## hexagonal BSi2Ta6 in P-62m
r2SCAN meta-GGA results
DOS at E_F: 0.891 states/eV per atom

## hexagonal SrSi2 (strontium disilicide) in P6/mmm
r2SCAN meta-GGA results
lowest optical-branch frequency at the BZ center (negative for an imaginary mode): -66.19 cm^-1

## trigonal Al2Mg in P-3m1
PET-OMat-S (machine-learned potential) results
heat of formation: 0.04 eV atom⁻¹

## trigonal HfMgO6Sc2 in P-3m1, fixed MgAl2HfO6 cell
mBJ results
average electron effective mass: 0.98 m₀

## tetragonal CoMo2NbO10 in P4mm
DFT (PBE) results
remark: doubtful
c-axis lattice parameter: 4.169 Å
average distance from the Co site to its first coordination shell: 1.727 Å

## trigonal Cu2GaO4Sc in P-3m1
DFT (PBEsol) results
heat of formation: -1.90 eV atom⁻¹

## Cu3Au-type Ag3Au
revPBE results
density of states within about 0.2 eV of the Fermi energy: 0.304 states/eV per atom

## hexagonal S2SnTe2W in P-6m2
rev-vdW-DF2 results
average volume per atom: 23.8 Å³ per atom